Simulation summary

The (0001) surface of Fe3Ni (space group R-3m) (4.0 Å film) was studied in DFT-LDA (remark: doubtful: it includes the strain energy of another functional's geometry), where its E_surf equals 3.41 J m⁻².
Within r2SCAN meta-GGA, the hexagonal Au1 Ga1 Zr1(112̄0) surface (space group P6̄m2) (8.7 Å film) is found to have an E_surf of 1.81 J m⁻².